Formula  Space group  Case  Theory  Result  measured
ZrCuP  P-62m  -  SevenNet-l3i5 (machine-learned potential)  frequency of the lowest Γ-point optical mode (negative values denote imaginary frequencies) 99.09 cm⁻¹  -
LiNa2CuSe2  P-6m2  +0.5% (0001) biaxial strain  SevenNet-l3i5 (machine-learned potential)  frequency of the lowest Γ-point optical mode (negative values denote imaginary frequencies) 44.15 cm⁻¹  -
Ga2AlAs3  P3m1  -  GFN1-xTB (tight binding)  frequency of the lowest Γ-point optical mode (negative values denote imaginary frequencies) 42.77 cm⁻¹  -
Sc2TaNbO8  P2  -  MACE-MPA-0+D3(BJ) (machine-learned potential)  frequency of the lowest Γ-point optical mode (negative values denote imaginary frequencies) 112.5 cm⁻¹  -
Ag2In2SnSb  P-4m2  -  MACE-MPA-0 (machine-learned potential)  frequency of the lowest Γ-point optical mode (negative values denote imaginary frequencies) 21.76 cm⁻¹  -
CaZnF4  P4/mmm  -  PBE  frequency of the lowest Γ-point optical mode (negative values denote imaginary frequencies) -53.18 cm⁻¹; average high-frequency dielectric constant 2.532; n_avg (long-wavelength limit, mean over directions) 1.591; n_e − n_o -0.006  CaZnF4 (I41/a): refractive index 1.465 (at 589 nm, middle principal value)
Cu2AsF  P-4m2  -  PET-MAD-S 1.6 (machine-learned potential)  frequency of the lowest Γ-point optical mode (negative values denote imaginary frequencies) -59.12 cm⁻¹  -
ordered Mg0.5Zn0.5O  P-6m2  uniaxial strain ∥ [0001]: -0.8%  rigid-ion Morse (force field)  frequency of the lowest Γ-point optical mode (negative values denote imaginary frequencies) 221.7 cm⁻¹  -
Cs2PdI6  Fm-3m  +2% uniaxial strain along [110]  r2SCAN+D3(BJ)  frequency of the lowest Γ-point optical mode (negative values denote imaginary frequencies) 17.95 cm⁻¹  -
Ga5AlAs6  Cm  -  MACE-MPA-0+D3(BJ) (machine-learned potential)  frequency of the lowest Γ-point optical mode (negative values denote imaginary frequencies) 64.27 cm⁻¹  -
KMgP  P4/nmm  -1.5% (110) biaxial strain  PBEsol  frequency of the lowest Γ-point optical mode (negative values denote imaginary frequencies) 105.8 cm⁻¹; average high-frequency dielectric constant 6.088; n_avg (long-wavelength limit, mean over directions) 2.467  -
ordered Sn0.25Si0.75O2  P2/m  uniaxial strain ∥ [001]: -1.5%  PBEsol  frequency of the lowest Γ-point optical mode (negative values denote imaginary frequencies) 167.8 cm⁻¹; average high-frequency dielectric constant 3.764; n_avg (long-wavelength limit, mean over directions) 1.940  -
MgGeN2  P3m1  -  r²SCAN  frequency of the lowest Γ-point optical mode (negative values denote imaginary frequencies) 165.1 cm⁻¹  -
AlB2-type HfB2  P6/mmm  at 16 GPa  PBEsol  frequency of the lowest Γ-point optical mode (negative values denote imaginary frequencies) 486.0 cm⁻¹  -
ordered In2S2.5Se0.5  C2  ε = +1% along [100], all other strain components zero  PET-OMAD-S (machine-learned potential)  frequency of the lowest Γ-point optical mode (negative values denote imaginary frequencies) 56.15 cm⁻¹  -
PbSnO2  -  ultrathin sheet, +2% in-plane biaxial strain  PET-MAD-S 1.6 (machine-learned potential)  frequency of the lowest Γ-point optical mode (negative values denote imaginary frequencies) 93.58 cm⁻¹  -
InAlO3  P63/mmc  -  SevenNet-0 (machine-learned potential)  frequency of the lowest Γ-point optical mode (negative values denote imaginary frequencies) 87.67 cm⁻¹  -
cubic perovskite SrHfO3  -  -  rSCAN  frequency of the lowest Γ-point optical mode (negative values denote imaginary frequencies) 40.56 cm⁻¹  -
AgCuAl2  R3m  -  PET-OMat-S (machine-learned potential)  frequency of the lowest Γ-point optical mode (negative values denote imaginary frequencies) 68.17 cm⁻¹  -
Sr2TiSnO6  Fm-3m  keeping the Sr2ZrSnO6 lattice  PET-OMat-S (machine-learned potential)  frequency of the lowest Γ-point optical mode (negative values denote imaginary frequencies) -106.7 cm⁻¹  -
hexagonal diamond Si  P63/mmc  -  PET-OMAD-S (machine-learned potential)  frequency of the lowest Γ-point optical mode (negative values denote imaginary frequencies) 82.88 cm⁻¹  -
PbCdSeTe  R3m  at 2 GPa  PBE  frequency of the lowest Γ-point optical mode (negative values denote imaginary frequencies) 60.51 cm⁻¹  -
ordered MnSn0.5Si0.5  P-6m2  -  PET-OMat-S (machine-learned potential)  frequency of the lowest Γ-point optical mode (negative values denote imaginary frequencies) 88.84 cm⁻¹  -
β-LiAl  Fd-3m  -  SevenNet-l3i5 (machine-learned potential)  frequency of the lowest Γ-point optical mode (negative values denote imaginary frequencies) 231.6 cm⁻¹  -
TiNi2Zn  Pmmm  -  PBE  frequency of the lowest Γ-point optical mode (negative values denote imaginary frequencies) 151.8 cm⁻¹  -
NiCuAl2  P4/mmm  +3.6% (001) biaxial strain  MACE-MPA-0 (machine-learned potential)  frequency of the lowest Γ-point optical mode (negative values denote imaginary frequencies) 130.8 cm⁻¹  -
pyrite-type MgTe2  -  +0.75% (111) biaxial strain  LDA  frequency of the lowest Γ-point optical mode (negative values denote imaginary frequencies) 52.40 cm⁻¹  -
CdZnSeTe  P3m1  +1% biaxial (0001) strain at constant perpendicular cell length  PET-OMat-S (machine-learned potential)  frequency of the lowest Γ-point optical mode (negative values denote imaginary frequencies) 36.63 cm⁻¹  -
GeSi2  I-4m2  uniaxial strain ∥ [001]: -1%  PET-OMAD-S (machine-learned potential)  frequency of the lowest Γ-point optical mode (negative values denote imaginary frequencies) 93.98 cm⁻¹  -
rock-salt InN  Fm-3m  +0.75% (001) biaxial strain  SevenNet-0 (machine-learned potential)  frequency of the lowest Γ-point optical mode (negative values denote imaginary frequencies) 229.8 cm⁻¹  -
BN  -  ultrathin sheet, uniaxial ε = +1.2% along the shortest lattice translation  PET-MAD-S 1.6 (machine-learned potential)  frequency of the lowest Γ-point optical mode (negative values denote imaginary frequencies) 700.0 cm⁻¹  -
Hf2WC3  I4/mmm  -  r²SCAN  frequency of the lowest Γ-point optical mode (negative values denote imaginary frequencies) 118.9 cm⁻¹  -